First-principles data

| Crystal | Symmetry | Case | Theory | Remark | Result |
|---|---|---|---|---|---|
| bilayer of GaSe-type Ga2SeTe (Te-Ga-Ga-Se from the bottom) on SnSe2 sliding from AbC AbbA to AbC BccB stacking | - | sites lettered from the bottom, anions in capitals, strained to a common lattice | rev-vdW-DF2 | not checked against measurements; rough, as the gap is nearly or fully closed; sensitive to the choice of valence shells | interlayer binding energy (in AbC AbbA stacking) 18.34 meV/Å²; sliding barrier per unit cell out of AbC AbbA stacking 25.21 meV per unit cell; sliding energy barrier per unit area out of AbC AbbA stacking 1.922 meV/Å²; ΔE_slide out of AbC BccB stacking 16.67 meV per unit cell; peak interlayer shear stress (out of AbC AbbA stacking) 407 MPa |
| monoclinic HfO2 | - | Y–vacancy defect pair (Y_Hf–V_O), on the O site with 3 Hf neighbours at a mean 2.08 Å, net spin 0 μB at charge +1 and 1 μB at charge 0, in a metastable form at charge 0 | r²SCAN | such barriers missed their lab check, and real ones can be far lower | ΔE_b for e⁻ capture (Marcus), initial charge state +1 0.01 eV |
| ZrC | Fm-3m | vacancy-assisted Ag migration, on C's site, paired with a vacancy of C | r²SCAN | not checked against measurements | solute–vacancy binding energy (positive = attractive) 0.13 eV |
| aqueous-phase hydrolysis of the Si-O linkage by water in the Si(OH)2F-OSi(OH)3 cluster representing SiO2 | - | 2 further explicit waters, in pure water, associative path | ωB97M-V/C-PCM//B3LYP-D4 | this method missed its lab check; in ωB97M-V/SMD it lies below a neighboring minimum, so is no barrier from that side | G(TS2) − G(separated reactants) for H transfer at 25 °C 52.9 kJ mol⁻¹; ΔG‡ for H transfer via TS3 measured from the separated reactants at 25 °C 57.7 kJ mol⁻¹ |
| low-density amorphous InGaZnO4 (5.53 g/cm³) | - | O atom (bonded to 1 In and 2 Ga; 3.21 Å from the defect) at interstitial H (charge +1; as a hydroxyl; nearest metals In at 2.7 Å, In at 2.8 Å, In at 3.0 Å, Ga at 3.2 Å and Ga at 3.3 Å) | LAK on r²SCAN geometries | such values missed their lab check; a learned potential made the glass; includes a lasting rearrangement of the glass | ¹⁷O quadrupole coupling constant (C_Q) 4.85 MHz |
| H-terminated Si(110) (one H per surface Si atom) | - | etch step (*Si)(*SiH)SiBr2 + Br2(g) → (*Si)SiBr3 + *SiHBr (Br2 breaking the Si-Si chain bond; once the site has reacted with 1 HBr), 1.25 nm² cell | HSE06-D3(BJ)//r²SCAN+rVV10 | a ligand bridges two atoms, which the equation doesn't show; its k-points omit Γ, so the gap may be too wide | theoretical thin-slab E_gap incl. surface states after reaction and desorption of any volatile product 1.77 eV; highest occupied energy level of the slab relative to vacuum after the reaction step and removal of any gaseous product -5.91 eV; vacuum-referenced energy of the slab's lowest unoccupied state after reaction and desorption of any volatile product -4.14 eV |
| LaCl3(10-10) surface | - | reaction La* + Cl* + CF3COOH(g) → La(CF3COO)* + HCl(g) at a top La atom (originally bonded to 8 Cl), 1.96 nm² cell | rev-vdW-DF2//r²SCAN+rVV10 | not checked against measurements | reaction energy of ligand uptake -0.36 eV |
| O interstitial near the amorphous HfO2/amorphous InGaZn4O7 interface | - | 0.5 Å into the amorphous InGaZn4O7 from interface 1, bonded to 2 O at charge +2, bonded to 2 Hf + 1 Zn at charge -2 | HSE06 | one site in one model; the defect moves or rebonds away from this site; this method missed its lab check | isotropic part of the 17O hyperfine tensor at the atom with the largest spin, charge state -1 -65.9 MHz |
| hydroxylated α-Al2O3(0001), with 15.3 bridging OH per nm² | - | reaction Ni(CO)4 → Ni(CO)3* + CO (neutral ligand's displacement), 1.37 nm² cell | r²SCAN+rVV10 | not checked against measurements | adsorption energy before reaction, E(adsorbed) − E(separated) -0.48 eV; reaction energy from separated reactants to separated products 0.35 eV; E(adsorbed products) − E(separated reactants), before desorption 0.26 eV; energy of desorption of the gaseous product 0.08 eV |
| amorphous multicomponent oxide with In, Ga and Zn cations in a mole ratio of 5:1:3 | - | O atom (bonded to 1 In and 3 Zn; 3.32 Å from the defect) at an O vacancy holding one H (charge +1; as H on metal; the missing O was bonded to 2 In and 2 Zn; nearest metals Zn at 1.8 Å, In at 2.2 Å, In at 2.2 Å, Zn at 2.9 Å and Zn at 3.5 Å) | LAK on r²SCAN geometries | such values missed their lab check; a learned potential made the glass | ¹⁷O quadrupole coupling constant (C_Q) -0.65 MHz |
| hydroxylated bixbyite Y2O3(111) (3.1 bridging OH nm⁻²) | - | reaction O-H* + TiCl4 → O-TiCl3* + HCl (first ligand exchange), 1.94 nm² cell | ωB97M-V//r²SCAN+rVV10 | not checked against measurements; other bonds change too | reaction energy from separated reactants to separated products -2.18 eV; energy of desorption of the gaseous product 0.28 eV |
| wurtzite GaN | P63mc | Fe interstitial (Fe_i), charge +2, 4 unpaired electrons | PBEsol (partly with r²SCAN force constants) + T-matrix | not checked against measurements; the defect's scattering is probably a little low; a charged defect's resonance can depend on the cell's size; leaves out scattering by the defect's spin or reorientation | lowest resonance frequency of phonon scattering from scattering phase shifts, sharp and broad resonances alike 3.1 THz |
| amorphous multicomponent oxide with In, Ga and Zn cations in a mole ratio of 5:1:6 | - | O atom (bonded to 2 In and 2 Zn; 3.29 Å from the defect) at an O vacancy with one H 3.3 Å away (charge -1; as H on metal; the missing O was bonded to 2 In and 2 Zn; the metals nearest to the vacant site are In at 1.6 Å, Zn at 1.8 Å, Zn at 2.0 Å, Zn at 2.3 Å and Zn at 3.6 Å) | r²SCAN | such values missed their lab check; a learned potential made the glass; it may ionize in a larger cell; metals trap two of the electrons, and in HSE06 such forms are almost never as stable as charge +1 | ¹⁷O quadrupole coupling constant (C_Q) 2.47 MHz; asymmetry parameter of the nuclear quadrupole interaction 0.29 |
| Cr on the W sublattice in 2D Janus WSSe (2H, free-standing monolayer) | - | - | HSE06 | such values missed their lab check | charge-state transition level (+1/0) referenced to the VBM -0.14 eV; donor ionization energy (+1/0) 2.38 eV; vacuum-referenced (+1/0) charge transition level -5.95 eV; acceptor ionization energy (0/−1) 1.67 eV; charge-state transition level (0/−1) under the CBM 0.57 eV; vacuum-referenced (0/-1) charge transition level -4.15 eV |
| substitutional Sn on the Zr site in amorphous ZrB2 | - | mean over sites | RPBE on r²SCAN geometries | not checked against measurements; a learned potential made the glass; some hops differ from the host atom's; sites were chosen for an easy hop of the host's atom | binding energy to a neighboring Zr vacancy (positive = attractive) 0.29 eV |
| the reaction CH2C(O)CHCCCH* → CH2C(O)CHCC* + CH* on Rh(100) | - | - | optB88-vdW//rev-vdW-DF2 | not checked against measurements | ΔE_rxn (species adsorbed separately) -0.58 eV |
| α-cristobalite SiO2(101) with 4.9 single silanols per nm² | - | reaction O-H* + GeH4 → O-GeH3* + H2 (first ligand exchange), 1.63 nm² cell | r²SCAN+rVV10 | - | highest occupied level of the slab relative to the vacuum level before the reaction -8.31 eV; vacuum-referenced LUMO level of the slab prior to the reaction -1.60 eV; out-of-plane dipole moment change per cell from the starting surface to the transition state (outward positive) 0.04 e Å |
| a-In-Zn-O (cation ratio In:Zn = 1:5) | - | Zn atom (bonded to 4 O; 3.73 Å from the defect) at an O vacancy (charge +2; the missing O was bonded to 4 Zn; nearest metals Zn at 2.1 Å, Zn at 2.4 Å, Zn at 2.5 Å, Zn at 3.1 Å and Zn at 3.2 Å) | r²SCAN | not checked against measurements; a learned potential made the glass; includes a lasting rearrangement of the glass; without the cell's charged background, about 0.2 eV higher per unit of positive charge; with the core hole its sign may differ | initial-state Zn 1s core-level binding energy shift relative to the Zn average in the defect-free film 0.13 eV; initial-state Zn 1s core-level binding energy shift relative to the same atom in the defect-free structure 0.12 eV |
| CH3CH2OH(ads) → CH3CH2O(ads) + H(ads) on acetylacetonate-covered Ru(0001) (2.5 ligands/nm²) | - | 1.59 nm² cell, acac: acetylacetonate | harmonic transition-state theory on optB88-vdW//rev-vdW-DF2 | the same calculation in rev-vdW-DF2 missed its lab check on clean surfaces' barriers; the barrier may be too high, as the path starts above the reactants' lowest state; any barrier to entering the layer is left out | log10 of the reactive sticking probability at 300 °C, assuming no blocking by the layer -2.4 |
| gaseous Fe(CO)4(NCMe) | - | name: (acetonitrile)tetracarbonyliron | binary-encounter-Bethe (BEB) theory on G0W0 levels//ωB97X-D3(BJ) | not checked against measurements | total electron impact ionisation cross-section at 8 eV 0.168 Å²; total electron impact ionisation cross-section at 10 eV 0.802 Å²; total electron impact ionisation cross-section at 12 eV 1.45 Å²; total electron impact ionisation cross-section at 15 eV 2.54 Å²; total electron impact ionisation cross-section at 20 eV 6.63 Å²; total electron impact ionisation cross-section at 30 eV 13.6 Å² |
| bare Co(0001) | - | surface Co atom (bonded to 9 Co, and to Ru of the adsorbate; 0.1 Å above the adsorbate-free surface's top heavy atom; one of 2 alike) beside intact adsorbed (benzene)(1,3-cyclohexadiene)ruthenium, coverage 1.19 per nm² | r²SCAN ΔSCF on r²SCAN+rVV10 geometries | its lab check passed, but had no case like this; partly dissociated, with a bond stretched by over 18%; its calibration, in a metal, may not carry over; about the mean of a spin-split line | BE(Co 2p3/2) relative to the Fermi edge with single-line experimental calibration 778.34 eV |
| Mo3Si | Pm-3n | Ar interstitial (Ar_i), most stable site, Ar next to 3 Mo and 2 Si, Ar taken from Ar gas | r²SCAN | not checked against measurements; the small cell strains the interstitial, raising its energy | solution energy without ZPE correction 13.85 eV; E_sol (with ZPE) 13.91 eV |
| zircon-type ZrSiO4 | - | F–vacancy defect pair (F_O–V_O), charge +1, atom: F with 1 Si at 1.78 Å and 2 Zr at 2.28 to 2.48 Å, part of the defect | r²SCAN | - | ground-state partial charge on fluorine from Bader analysis -0.87 e |
| ZnO:Ti (P63mc, [Ti] = 2.6×10²¹ cm⁻³, 6.25% of Zn sites) | - | periodic array of neutral dopants, at the undoped r2SCAN lattice, site symmetry m, no spin-orbit coupling | HSE06 on r²SCAN geometries | not checked against measurements; another form is close in energy, and other methods may prefer it | Fermi energy referenced to the CBM (RBA, dopant-free host, same electron density) 1.760 eV; N(E_F) of the undoped host with rigid bands filled to the same electron concentration 3.1e+21 per eV per cm³ |